Computed values

r²SCAN predicts that InAl4As4Sb (space group No. 160) has a CBM effective mass of 0.11 m_e.
GGA-PBEsol gives Al6PAs2Sb3 (space group P3m1) (remark: doubtful: the gap is so narrow that the bands may be inverted) a CBM effective mass of 0.20 m_e.
GGA-PBEsol predicts that Al4P3As (space group No. 38) has a CBM effective mass of 0.30 m_e.
GGA-PBEsol predicts that Ga2Al2NP3 (space group C2) has a CBM effective mass of 0.21 m_e.
GGA-PBEsol gives Cs2CaBrClI2 (space group Immm) a CBM effective mass of 0.32 m_e.
HSE06 gives In3AlO6 (space group R3) a CBM effective mass of 0.25 m_e.
r²SCAN gives calcium hexafluoroplumbate (CaPbF6) (space group No. 148) a CBM effective mass of 0.67 m_e.
r²SCAN gives K4Li4TeSe3 (space group No. 6) a CBM effective mass of 0.29 m_e.
GGA-PBEsol predicts that Cu2GaAlO4 (space group No. 51) has a CBM effective mass of 0.54 m_e.
r2SCAN-L predicts that In2STeSe (space group Cc) has a CBM effective mass of 0.17 m_e.
LDA gives Li4NBr (space group No. 166) a CBM effective mass of 0.38 m_e.
r²SCAN predicts that Ca2AgAlS4 (space group No. 121) has a CBM effective mass of 0.30 m_e.